Computed values

Calculations on the Ge(111) surface with each top-layer Ge bonded to one H, after 1.6 O/nm² are adsorbed (1.25 nm² surface cell) with r²SCAN+rVV10 (remark: from a provisional projection) yield a mean ICOHP of the intact Ge–Ge back bonds before modification, for surface Ge bonded to 1 O of the added atoms of -5.29 eV and a post-modification mean ICOHP of surviving Ge-Ge back bonds at surface Ge bonded to 1 added O of -5.32 eV.